At the DFT (r2SCAN) level, an O atom (neighbours Ga at 1.87 Å (which has 3 O), Zn at 2.00 Å (4 O), In at 2.22 Å (6 O); 2.89 Å from the defect) at an O vacancy (charge +1; the missing O was bonded to 1 In, 1 Ga and 1 Zn; nearest metals Ga at 1.8 Å, Zn at 2.1 Å, In at 2.4 Å, Zn at 3.3 Å and Zn at 3.8 Å) in amorphous In-Ga-Zn oxide (In:Ga:Zn = 5:1:6) (remark: not checked against measurements; a learned potential made the glass; it may ionize in a larger cell; this form is never the stable one in HSE06) shows an isotropic ¹⁷O hyperfine coupling of -65.2 MHz, a principal ¹⁷O hyperfine value (smallest in size) of -54.7 MHz, a principal ¹⁷O hyperfine value (middle in size) of -55.1 MHz and a principal ¹⁷O hyperfine value (largest in size) of -85.9 MHz. According to HSE06 on r²SCAN geometries, an O atom (neighbours Ga at 1.80 Å (which has 3 O), Zn at 1.98 Å (4 O), In at 2.20 Å (4 O); 2.89 Å from the defect) at an O vacancy holding one H (charge 0; as H on metal; the missing O was bonded to 1 In, 2 Ga and 1 Zn; nearest metals Ga at 1.8 Å, In at 2.5 Å, Ga at 2.6 Å, Zn at 2.6 Å and Zn at 3.3 Å) in low-density a-InGaZnO₄ model with ρ = 5.53 g·cm⁻³ (remark: not checked against measurements; a learned potential made the glass; it may ionize in a larger cell; this form is never the stable one in HSE06) has an isotropic ¹⁷O hyperfine coupling of -46.0 MHz, a principal ¹⁷O hyperfine value (smallest in size) of -35.3 MHz, a principal ¹⁷O hyperfine value (middle in size) of -35.4 MHz and a principal ¹⁷O hyperfine value (largest in size) of -67.2 MHz. According to LAK on r²SCAN geometries, an O atom (neighbours Ga at 1.84 Å (which has 3 O), Ga at 1.87 Å (4 O), Zn at 2.20 Å (5 O), Zn at 2.23 Å (5 O); 2.95 Å from the defect) at an O vacancy (charge +1; the missing O was bonded to 3 Ga; nearest metals Ga at 1.7 Å, Ga at 1.9 Å, Ga at 2.1 Å, Ga at 2.8 Å and Zn at 3.1 Å) in a-GaZnO (Ga:Zn = 5:1) (remark: not checked against measurements; a learned potential made the glass; this form is never the stable one in HSE06) has an isotropic ¹⁷O hyperfine coupling of -38.7 MHz, a principal ¹⁷O hyperfine value (smallest in size) of -27.3 MHz, a principal ¹⁷O hyperfine value (middle in size) of -27.6 MHz and a principal ¹⁷O hyperfine value (largest in size) of -61.3 MHz. According to HSE06 on r²SCAN geometries, an O atom (neighbours Ga at 1.93 Å (which has 6 O), Ga at 1.95 Å (5 O), Ga at 1.96 Å (5 O), Ga at 2.04 Å (4 O); 4.39 Å from the defect) at an O vacancy holding one H (charge 0; as H on metal; the missing O was bonded to 3 Ga; nearest metals Ga at 1.8 Å, Ga at 2.0 Å, Ga at 2.6 Å, Ga at 2.7 Å and Ga at 3.0 Å) in non-crystalline Ga₂O₃ (remark: not checked against measurements; a learned potential made the glass; it may ionize in a larger cell; this form is never the stable one in HSE06) has an isotropic ¹⁷O hyperfine coupling of -74.2 MHz, a principal ¹⁷O hyperfine value (smallest in size) of -67.1 MHz, a principal ¹⁷O hyperfine value (middle in size) of -67.2 MHz and a principal ¹⁷O hyperfine value (largest in size) of -88.4 MHz. According to HSE06 on r²SCAN geometries, an O atom (neighbours Ga at 1.87 Å (which has 4 O), Zn at 1.91 Å (4 O), Ga at 2.01 Å (5 O); 3.15 Å from the defect) at an O vacancy (charge +1; the missing O was bonded to 1 In and 2 Zn; nearest metals Zn at 1.7 Å, Zn at 2.2 Å, In at 2.2 Å, Zn at 2.8 Å and In at 3.2 Å) in amorphous indium gallium zinc oxide with an atomic ratio of In:Ga:Zn = 1:1:2 (remark: not checked against measurements; a learned potential made the glass; it may ionize in a larger cell; this form is never the stable one in HSE06) has an isotropic ¹⁷O hyperfine coupling of -32.1 MHz, a principal ¹⁷O hyperfine value (smallest in size) of -27.7 MHz, a principal ¹⁷O hyperfine value (middle in size) of -27.9 MHz and a principal ¹⁷O hyperfine value (largest in size) of -40.7 MHz. According to HSE06 on r²SCAN geometries, an O atom (neighbours Zn at 1.89 Å (which has 3 O), Zn at 1.95 Å (4 O), Zn at 1.96 Å (4 O), Zn at 2.06 Å (4 O); 2.47 Å from the defect) at interstitial H (charge 0; as H on metal; nearest metals Zn at 1.8 Å, Zn at 1.9 Å, Zn at 2.2 Å, Zn at 2.6 Å and Zn at 2.8 Å) in a-GaZnO (Ga:Zn = 1:1) (remark: a learned potential made the glass; the structure isn't a minimum in HSE06; this form is never the stable one in HSE06) has an isotropic ¹⁷O hyperfine coupling of -20.5 MHz, a principal ¹⁷O hyperfine value (smallest in size) of 2.9 MHz, a principal ¹⁷O hyperfine value (middle in size) of 3.3 MHz and a principal ¹⁷O hyperfine value (largest in size) of -67.6 MHz. According to HSE06 on r²SCAN geometries, an O atom (neighbours Zn at 1.99 Å (which has 4 O), Zn at 2.08 Å (5 O), In at 2.17 Å (5 O), Zn at 2.22 Å (4 O); H at 1.99 Å; 1.99 Å from the defect) with the most spin in its sphere at interstitial H (charge 0; as H on metal; nearest metals In at 1.9 Å, Ga at 2.0 Å, Zn at 2.4 Å, In at 3.5 Å and Zn at 3.6 Å) in amorphous indium gallium zinc oxide with an atomic ratio of In:Ga:Zn = 3:1:1 (remark: a learned potential made the glass; the structure isn't a minimum in HSE06; this form is never the stable one in HSE06) has an isotropic ¹⁷O hyperfine coupling of -53.0 MHz, a principal ¹⁷O hyperfine value (smallest in size) of 11.0 MHz, a principal ¹⁷O hyperfine value (middle in size) of 12.0 MHz and a principal ¹⁷O hyperfine value (largest in size) of -181 MHz. According to LAK on r²SCAN geometries, an O atom (neighbours Ga at 1.82 Å (which has 3 O), Zn at 1.88 Å (3 O), Zn at 1.90 Å (4 O); 2.79 Å from the defect) at an O vacancy (charge +1; the missing O was bonded to 2 Ga and 1 Zn; nearest metals Ga at 1.7 Å, Ga at 1.7 Å, Zn at 2.0 Å, Zn at 3.1 Å and Zn at 3.5 Å) in amorphous In-Ga-Zn oxide (In:Ga:Zn = 1:3:6) (remark: not checked against measurements; a learned potential made the glass; this form is never the stable one in HSE06) has an isotropic ¹⁷O hyperfine coupling of -68.5 MHz, a principal ¹⁷O hyperfine value (smallest in size) of -58.2 MHz, a principal ¹⁷O hyperfine value (middle in size) of -58.5 MHz and a principal ¹⁷O hyperfine value (largest in size) of -88.7 MHz. At the LAK on r²SCAN geometries level, an O atom (neighbours Ga at 1.83 Å (which has 4 O), Ga at 1.84 Å (3 O), Zn at 1.95 Å (4 O); 2.42 Å from the defect) at an O vacancy (charge +1; the missing O was bonded to 2 In and 1 Ga; nearest metals Ga at 1.8 Å, In at 2.5 Å, In at 2.5 Å, Zn at 2.9 Å and Ga at 3.0 Å) in amorphous indium gallium zinc oxide with an atomic ratio of In:Ga:Zn = 2:3:1 (remark: not checked against measurements; a learned potential made the glass; it may ionize in a larger cell; this form is never the stable one in HSE06) shows an isotropic ¹⁷O hyperfine coupling of -108 MHz, a principal ¹⁷O hyperfine value (smallest in size) of -99.0 MHz, a principal ¹⁷O hyperfine value (middle in size) of -99.0 MHz and a principal ¹⁷O hyperfine value (largest in size) of -127 MHz. According to DFT (r2SCAN), an O atom (neighbours Ga at 1.83 Å (which has 4 O), Ga at 1.90 Å (5 O), Ga at 1.94 Å (5 O); H at 2.26 Å; 2.26 Å from the defect) at interstitial H (charge 0; as H on metal; nearest metals Ga at 2.1 Å, Ga at 2.1 Å, Ga at 2.6 Å, Ga at 3.0 Å and Ga at 3.1 Å) in a-InGaO (In:Ga = 1:5) (remark: a learned potential made the glass; this form is never the stable one in HSE06) has an isotropic ¹⁷O hyperfine coupling of -28.2 MHz, a principal ¹⁷O hyperfine value (smallest in size) of -14.0 MHz, a principal ¹⁷O hyperfine value (middle in size) of -14.6 MHz and a principal ¹⁷O hyperfine value (largest in size) of -55.9 MHz. At the DFT (r2SCAN) level, an O atom (neighbours Ga at 1.86 Å (which has 5 O), Ga at 1.90 Å (5 O), In at 2.12 Å (4 O); 3.18 Å from the defect) at an O vacancy (charge +1; the missing O was bonded to 1 In and 3 Ga; nearest metals In at 2.0 Å, Ga at 2.1 Å, Ga at 2.2 Å, Ga at 2.4 Å and Ga at 3.1 Å) in a-InGaO (In:Ga = 1:2) (remark: not checked against measurements; a learned potential made the glass; this form is never the stable one in HSE06) shows an isotropic ¹⁷O hyperfine coupling of -86.0 MHz, a principal ¹⁷O hyperfine value (smallest in size) of -74.0 MHz, a principal ¹⁷O hyperfine value (middle in size) of -74.0 MHz and a principal ¹⁷O hyperfine value (largest in size) of -110 MHz. At the LAK on r²SCAN geometries level, an O atom (neighbours Zn at 1.91 Å (which has 4 O), Ga at 1.94 Å (4 O), Zn at 2.14 Å (5 O), In at 2.15 Å (6 O); 3.27 Å from the defect) at an O vacancy holding two H (charge +1; as H2; the missing O was bonded to 1 In, 1 Ga and 1 Zn; nearest metals Ga at 2.0 Å, Zn at 2.0 Å, In at 2.9 Å, Ga at 3.1 Å and Ga at 3.2 Å) in amorphous In-Ga-Zn oxide (In:Ga:Zn = 1:2:1) (remark: not checked against measurements; a learned potential made the glass; this form is never the stable one in HSE06) shows an isotropic ¹⁷O hyperfine coupling of -29.1 MHz, a principal ¹⁷O hyperfine value (smallest in size) of -21.0 MHz, a principal ¹⁷O hyperfine value (middle in size) of -21.1 MHz and a principal ¹⁷O hyperfine value (largest in size) of -45.1 MHz. According to HSE06 on r²SCAN geometries, an O atom (neighbours In at 2.12 Å (which has 4 O), In at 2.19 Å (5 O), In at 2.27 Å (7 O), In at 2.28 Å (5 O); 2.64 Å from the defect) at an O vacancy (charge +1; the missing O was bonded to 2 In and 1 Ga; nearest metals Ga at 2.0 Å, In at 2.1 Å, In at 2.2 Å, Ga at 3.7 Å and In at 3.7 Å) in amorphous In-Ga oxide (In:Ga = 1:1) (remark: not checked against measurements; a learned potential made the glass; this form is never the stable one in HSE06) has an isotropic ¹⁷O hyperfine coupling of -82.0 MHz, a principal ¹⁷O hyperfine value (smallest in size) of -69.0 MHz, a principal ¹⁷O hyperfine value (middle in size) of -70.0 MHz and a principal ¹⁷O hyperfine value (largest in size) of -108 MHz. According to HSE06 on r²SCAN geometries, an O atom (neighbours Ga at 1.84 Å (which has 3 O), Ga at 1.85 Å (4 O), Zn at 1.99 Å (4 O), Zn at 2.47 Å (5 O); 2.96 Å from the defect) at an O vacancy (charge +1; the missing O was bonded to 2 Ga and 1 Zn; nearest metals Ga at 1.6 Å, Ga at 1.9 Å, Zn at 2.2 Å, Zn at 3.0 Å and Zn at 3.4 Å) in amorphous Ga-Zn oxide (Ga:Zn = 1:5) (remark: not checked against measurements; a learned potential made the glass; the structure isn't a minimum in HSE06; this form is never the stable one in HSE06) has an isotropic ¹⁷O hyperfine coupling of -27.3 MHz, a principal ¹⁷O hyperfine value (smallest in size) of -17.2 MHz, a principal ¹⁷O hyperfine value (middle in size) of -17.5 MHz and a principal ¹⁷O hyperfine value (largest in size) of -47.1 MHz. According to HSE06 on r²SCAN geometries, an O atom (neighbours Zn at 2.05 Å (which has 4 O), In at 2.12 Å (5 O), In at 2.12 Å (6 O), Zn at 2.16 Å (5 O); 2.39 Å from the defect) at an O vacancy holding two H (charge +1; as two H on metals; the missing O was bonded to 2 In and 2 Zn; nearest metals Zn at 1.9 Å, In at 2.1 Å, In at 2.3 Å, Zn at 3.0 Å and Zn at 3.4 Å) in amorphous In-Zn oxide (In:Zn = 1:2) (remark: a learned potential made the glass; this form is never the stable one in HSE06) has an isotropic ¹⁷O hyperfine coupling of -27.4 MHz, a principal ¹⁷O hyperfine value (smallest in size) of -9.7 MHz, a principal ¹⁷O hyperfine value (middle in size) of -9.8 MHz and a principal ¹⁷O hyperfine value (largest in size) of -62.6 MHz. According to DFT (r2SCAN), an O atom (neighbours Zn at 1.97 Å (which has 4 O), In at 2.05 Å (5 O), In at 2.11 Å (6 O); 2.39 Å from the defect) at interstitial H (charge 0; as H on metal; nearest metals Zn at 1.8 Å, Zn at 1.8 Å, In at 2.9 Å, In at 3.0 Å and Zn at 3.2 Å) in amorphous In-Zn oxide (In:Zn = 1:1) (remark: a learned potential made the glass; the structure isn't a minimum in HSE06; this form is never the stable one in HSE06) has an isotropic ¹⁷O hyperfine coupling of -28.0 MHz, a principal ¹⁷O hyperfine value (smallest in size) of -4.2 MHz, a principal ¹⁷O hyperfine value (middle in size) of -4.7 MHz and a principal ¹⁷O hyperfine value (largest in size) of -75.2 MHz. At the LAK on r²SCAN geometries level, an O atom (neighbours Ga at 1.91 Å (which has 3 O), Zn at 2.00 Å (5 O), In at 2.17 Å (5 O), In at 2.33 Å (5 O); 3.26 Å from the defect) at an O vacancy (charge +1; the missing O was bonded to 2 In and 1 Ga; nearest metals Ga at 2.0 Å, In at 2.3 Å, In at 2.7 Å, Zn at 3.6 Å and Ga at 3.8 Å) in amorphous indium gallium zinc oxide with an atomic ratio of In:Ga:Zn = 10:1:1 (remark: not checked against measurements; a learned potential made the glass; this form is never the stable one in HSE06) shows an isotropic ¹⁷O hyperfine coupling of -46.9 MHz, a principal ¹⁷O hyperfine value (smallest in size) of -40.8 MHz, a principal ¹⁷O hyperfine value (middle in size) of -41.1 MHz and a principal ¹⁷O hyperfine value (largest in size) of -58.7 MHz. According to DFT (r2SCAN), an O atom (neighbours Ga at 1.83 Å (which has 3 O), Ga at 1.83 Å (4 O), In at 2.19 Å (5 O); 3.41 Å from the defect) at an O vacancy holding one H (charge 0; as H on metal; the missing O was bonded to 1 In and 2 Ga; nearest metals Ga at 1.6 Å, Ga at 1.9 Å, In at 2.5 Å, Zn at 3.3 Å and In at 3.5 Å) in amorphous indium gallium zinc oxide with an atomic ratio of In:Ga:Zn = 1:3:2 (remark: not checked against measurements; a learned potential made the glass; it may ionize in a larger cell; this form is never the stable one in HSE06) has an isotropic ¹⁷O hyperfine coupling of -48.0 MHz, a principal ¹⁷O hyperfine value (smallest in size) of -37.5 MHz, a principal ¹⁷O hyperfine value (middle in size) of -37.8 MHz and a principal ¹⁷O hyperfine value (largest in size) of -68.5 MHz. According to HSE06 on r²SCAN geometries, an O atom (neighbours In at 2.05 Å (which has 5 O), In at 2.20 Å (5 O), In at 2.23 Å (6 O); 2.36 Å from the defect) at an O vacancy (charge +1; the missing O was bonded to 3 In; nearest metals In at 1.9 Å, In at 2.0 Å, In at 2.1 Å, In at 3.5 Å and In at 3.8 Å) in a-InZnO (In:Zn = 5:1) (remark: not checked against measurements; a learned potential made the glass; it may ionize in a larger cell; this form is never the stable one in HSE06) has an isotropic ¹⁷O hyperfine coupling of -60.8 MHz, a principal ¹⁷O hyperfine value (smallest in size) of -53.7 MHz, a principal ¹⁷O hyperfine value (middle in size) of -53.9 MHz and a principal ¹⁷O hyperfine value (largest in size) of -74.7 MHz. According to LAK on r²SCAN geometries, an O atom (neighbours Ga at 1.84 Å (which has 3 O), Ga at 1.86 Å (4 O), Zn at 2.03 Å (4 O); 2.85 Å from the defect) at an O vacancy (charge +1; the missing O was bonded to 2 Ga and 2 Zn; nearest metals Ga at 1.8 Å, Ga at 1.9 Å, Zn at 2.5 Å, Zn at 2.7 Å and Zn at 3.3 Å) in amorphous indium gallium zinc oxide with an atomic ratio of In:Ga:Zn = 1:1:4 (remark: not checked against measurements; a learned potential made the glass; it may ionize in a larger cell; this form is never the stable one in HSE06) has an isotropic ¹⁷O hyperfine coupling of -54.6 MHz, a principal ¹⁷O hyperfine value (smallest in size) of -46.6 MHz, a principal ¹⁷O hyperfine value (middle in size) of -46.8 MHz and a principal ¹⁷O hyperfine value (largest in size) of -70.4 MHz. At the DFT (r2SCAN) level, an O atom (neighbours Zn at 1.97 Å (which has 4 O), Zn at 2.05 Å (4 O), Zn at 2.07 Å (4 O), In at 2.18 Å (3 O); 2.74 Å from the defect) at an O vacancy holding one H (charge 0; as H on metal; the missing O was bonded to 1 In and 2 Zn; nearest metals In at 1.7 Å, Zn at 2.2 Å, Zn at 2.5 Å, Zn at 2.6 Å and Zn at 3.1 Å) in a-InZnO (In:Zn = 1:5) (remark: not checked against measurements; a learned potential made the glass; this form is never the stable one in HSE06) shows an isotropic ¹⁷O hyperfine coupling of -28.3 MHz, a principal ¹⁷O hyperfine value (smallest in size) of -14.7 MHz, a principal ¹⁷O hyperfine value (middle in size) of -14.9 MHz and a principal ¹⁷O hyperfine value (largest in size) of -55.4 MHz. At the DFT (r2SCAN) level, an O atom (neighbours Zn at 2.02 Å (which has 4 O), In at 2.20 Å (5 O), In at 2.26 Å (4 O), In at 2.28 Å (6 O); 2.2 Å from the defect) at an O vacancy (charge +1; the missing O was bonded to 3 In and 1 Ga; nearest metals In at 1.6 Å, Ga at 2.0 Å, In at 2.5 Å, In at 2.7 Å and Zn at 3.3 Å) in amorphous In-Ga-Zn oxide (In:Ga:Zn = 3:2:1) (remark: not checked against measurements; a learned potential made the glass; it may ionize in a larger cell; this form is never the stable one in HSE06) shows an isotropic ¹⁷O hyperfine coupling of -87.0 MHz, a principal ¹⁷O hyperfine value (smallest in size) of -84.0 MHz, a principal ¹⁷O hyperfine value (middle in size) of -85.0 MHz and a principal ¹⁷O hyperfine value (largest in size) of -93.0 MHz. According to DFT (r2SCAN), an O atom (neighbours Zn at 1.97 Å (which has 4 O), Zn at 2.03 Å (5 O), In at 2.16 Å (6 O), In at 2.17 Å (6 O); 2.36 Å from the defect) at interstitial H (charge 0; as H on metal; nearest metals Zn at 1.8 Å, Zn at 1.9 Å, Zn at 2.4 Å, In at 2.6 Å and In at 2.9 Å) in a-InZnO (In:Zn = 2:1) (remark: a learned potential made the glass; the structure isn't a minimum in HSE06; this form is never the stable one in HSE06) has an isotropic ¹⁷O hyperfine coupling of -23.2 MHz, a principal ¹⁷O hyperfine value (smallest in size) of -9.7 MHz, a principal ¹⁷O hyperfine value (middle in size) of -9.8 MHz and a principal ¹⁷O hyperfine value (largest in size) of -49.9 MHz.